Computed values

amorphous InGaZnO4 generated with a cooling rate of 270 K/ps, O atom (bonded to 2 In and 1 Ga; 3.17 Å from the defect) at an O vacancy holding one H (charge -1; as H on metal; the missing O was bonded to 2 In and 1 Ga; nearest metals In at 1.8 Å, Ga at 2.1 Å, In at 2.4 Å, In at 3.5 Å and Ga at 3.5 Å); r2SCAN (remark: such values missed their lab check; a learned potential made the glass; it may ionize in a larger cell; metals trap two of the electrons, and in HSE06 such forms are almost never as stable as charge +1); quadrupole coupling C_Q of ¹⁷O 4.62 MHz; field-gradient asymmetry η 0.89